DFT results

Calculations on Cd substituting for Hf in HfSiO4 (I41/amd) (1 in 6) with r2SCAN yield a computed energy gap between occupied and unoccupied states of 0.000 eV. With PBEsol, we obtain for the Sb(Te) (q = 0) defect (next to 3 Au, 2 Ba and 1 Sb) in BaAuSbTe₃ (No. 11) (supercell size: 24 atoms) a computed energy gap between occupied and unoccupied states of 0.000 eV. With LDA, we obtain for the Pb(Ag) defect (4-fold site) in Ag₆GeSO₈ (No. 141) (site fraction 1/12) a computed energy gap between occupied and unoccupied states of 0.000 eV. Calculations on the S(Mo) (q = 0) defect in TiMoSTe₃ (No. 156) (supercell size: 54 atoms) with LDA yield a computed energy gap between occupied and unoccupied states of 0.000 eV. Calculations on the V(As) (q = 0) defect (site 3 of 3) in Al₇As₅Sb₂ (No. 8) (supercell size: 28 atoms) with HSE06 yield a computed energy gap between occupied and unoccupied states of 0.000 eV. Calculations on the Bi(S) defect in stannite-type Cu₂HgGeS₄ (site fraction 1/16) with HLE17 yield a computed energy gap between occupied and unoccupied states of 0.000 eV. With PBEsol, we obtain for the zirconium molybdenum oxide ZrMoO₄ (No. 141) a computed energy gap between occupied and unoccupied states of 0.608 eV. Calculations on a neutral Te vacancy (site 3 of 7) in Ge2Sb4STe7 (Cm) (42-atom cell) with HISS+SOC yield a computed energy gap between occupied and unoccupied states of 0.120 eV.